Simulation summary

We ran SCC-DFTB (tight binding) on R8 Si (space group R-3) and found that its minimum optical phonon frequency ω_min at the Γ point (imaginary modes negative) is 133.4 cm⁻¹. We ran PET-OMat-S (machine-learned potential) on GaN and found that its minimum optical phonon frequency ω_min at the Γ point (imaginary modes negative) is 145.8 cm⁻¹. When ZrCoBi (space group F-43m) is calculated with PET-OMAD-S (machine-learned potential), the minimum optical phonon frequency ω_min at the Γ point (imaginary modes negative) is 178.1 cm⁻¹. We ran GFN1-xTB (tight binding) on tetragonal PbSi₄Ge₅ (space group I4̄m2) and found that its minimum optical phonon frequency ω_min at the Γ point (imaginary modes negative) is 34.08 cm⁻¹. When half-Heusler ScPdSb (+2.25% biaxial strain in the (110) plane) is calculated with GGA-PBEsol, the minimum optical phonon frequency ω_min at the Γ point (imaginary modes negative) is 160.0 cm⁻¹. When trigonal Hg₄SSeTe₂ (space group P3m1) is calculated with PET-OMat-S (machine-learned potential), the minimum optical phonon frequency ω_min at the Γ point (imaginary modes negative) is 17.27 cm⁻¹. We ran GGA-PBE on rhombohedral In₂GaAlO₆ (space group R3) and found that its minimum optical phonon frequency ω_min at the Γ point (imaginary modes negative) is 132.3 cm⁻¹. We ran SevenNet-l3i5 (machine-learned potential) on cubic Ba₂ZrHfO₆ (space group Fm3̄m) and found that its minimum optical phonon frequency ω_min at the Γ point (imaginary modes negative) is 46.50 cm⁻¹.